crystal & symmetry & system & experiment & method & result \\
\hline
Ti2Pt3Se10 & P-3m1, no. 164 & - & - & PBE+D3(BJ) & lattice constant a 3.675 Å; lattice constant c 26.38 Å \\
TaCo2Ag & Fm-3m & - & - & DFT-PBE & lattice constant a 6.033 Å; density 12.30 g/cm³; mean distance to the nearest neighbour 2.612 Å; shortest distance between two atoms 2.612 Å \\
GeSb2SeTe3 & R3m, no. 160 & P substitutional on Te (P_Te) (next to 3 Sb), on 1 of 12 sublattice sites & - & rev-vdW-DF2 & lattice constant a 4.170 Å; lattice constant c 40.64 Å; mean distance from the doped site to its 3 nearest neighbours 2.664 Å; change in volume per atom -2.479 % \\
InGaN2 & P3m1, no. 156 & at a (0001) biaxial strain of -1%, indices referred to the ordered structure's axes & - & DFT-PBE & lattice constant a 3.364 Å; lattice constant c 5.593 Å \\
CoCuSn2 & P-3m1 & Zn substituting for Co, 11.1% Zn & - & DFT-r2SCAN & lattice constant a 4.034 Å; lattice constant c 5.065 Å; mean distance from the doped site to its 8 nearest neighbours 2.696 Å; change in volume per atom 1.382 % \\
CsCl-type MgTl & - & Sn substitutional on Tl (Sn_Tl), x_Sn = 25% & - & DFT-PBEsol & lattice constant a 3.617 Å; mean distance from the doped site to its 8 nearest neighbours 3.133 Å; change in volume per atom 0.076 % \\
Ge3C & P63mc, no. 186 & - & - & DFT-r2SCAN & lattice constant a 3.612 Å; lattice constant c 12.15 Å \\
NaTaO3 & Cmcm, no. 63 & - & NaTaO3 (perovskite type, Pnma): density 7.119 g/cm³ (X-ray cell volume) & DFT-PBE & lattice constant a 7.182 Å; lattice constant b 8.342 Å; lattice constant c 5.734 Å; density 4.871 g/cm³; mean distance to the nearest neighbour 1.977 Å; shortest distance between two atoms 1.799 Å \\